When an N atom (bonded to 1 Si at 1.76 Å and 3 Ga at 1.93 to 2.00 Å; 2.0 Å from the defect's centre; 0.9 Å into the GaN from the interface) at a Ga dangling bond (backed by three N) (charge 0; spin moment 1 μB; 0.7 Å into the GaN from the interface) in a stack of GaN(1-100)–SiO<sub>2</sub> interface structure is calculated with HSE06 (remark: one small model of the interface), the nitrogen partial atomic charge (IAO scheme, ground state) is -0.93 e. We ran HSE06 on an N atom (bonded to 2 Al at 1.88 to 1.97 Å, 1 Si at 1.93 Å and 1 Ga at 2.12 Å; 3.3 Å from the defect's centre; 0.4 Å into the Al0.25Ga0.75N from the interface at the N face (000-1) of Al0.25Ga0.75N) at an N vacancy (charge +1; 3.3 Å into the Al0.25Ga0.75N from the interface at the N face (000-1) of Al0.25Ga0.75N) in a stack of Si<sub>3</sub>N<sub>4</sub> on the polar planes of Al<sub>0.25</sub>Ga<sub>0.75</sub>N (remark: one small model of the interface) and found that its nitrogen partial atomic charge (IAO scheme, ground state) is -0.97 e.